DFT results

HSE gives the monoclinic Cd4S3Te (010) surface in Cm, #8 (4.2 Å thick film) a CBM depth below vacuum of 3.28 eV.
r²SCAN predicts that the rhombohedral KHS (11-20) surface in R3m, #160 (4.9 Å thick film) has a CBM depth below vacuum of 1.41 eV.
HSE gives the orthorhombic SrZnO2 (010) surface in Pnma, #62 (8.3 Å thick film) a CBM depth below vacuum of 2.05 eV.
HSE12s predicts that the (010) surface of Ga3Al2As4Sb in Cm (6.1 Å film) has a CBM depth below vacuum of 4.75 eV.
HSE gives the tetragonal MgCd4S3Te2 (100) surface in I-4m2, #119 (6.5 Å thick film) a CBM depth below vacuum of 3.70 eV.
rVV10 gives a sheet of rhombohedral Ca2HgI4 in R-3m, #166 (layer count 2) a CBM depth below vacuum of 3.13 eV.
mTASK gives a sheet of rhombohedral TiSnPtS6 in R3, #146 (1 monolayer) (remark: doubtful) a CBM depth below vacuum of 5.13 eV.
rev-vdW-DF2 gives a sheet of hexagonal BiSeBr in P6_3mc, #186 (layer count 2) (remark: doubtful) a CBM depth below vacuum of 5.42 eV.
GGA-PBEsol gives the tetragonal K3OBr (100) surface in P4/mbm, #127 (7.3 Å thick film) a CBM depth below vacuum of 1.12 eV.
HSE gives the monoclinic Sr4SbBr5 (100) surface in C2/m, #12 (9.2 Å thick film) a CBM depth below vacuum of 1.69 eV.
GGA-PBEsol gives a (10-11) film of AlP3 (thickness ~10 Å, Ga replacing the outermost Al atoms) a CBM depth below vacuum of 4.62 eV.
GGA-PBEsol predicts that the rhombohedral Be2Zn3Se5 (11-20) surface in R3m, #160 (3.8 Å thick film) has a CBM depth below vacuum of 3.11 eV.
LDA predicts that the (010) surface of CaLa2ZrO6 in P21/c (9.0 Å film) has a CBM depth below vacuum of 2.49 eV.
LDA predicts that the tetragonal Sn4GeTe5 (100) surface in I4, #79 (14.7 Å thick film) has a CBM depth below vacuum of 4.06 eV.
HSE gives the orthorhombic Sr3GeO (100) surface in Pnma, #62 (7.1 Å thick film) a CBM depth below vacuum of 1.72 eV.
GGA-PBEsol gives the monoclinic Cs2TlAs (010) surface in P2_1/m, #11 (5.0 Å thick film) a CBM depth below vacuum of 1.15 eV.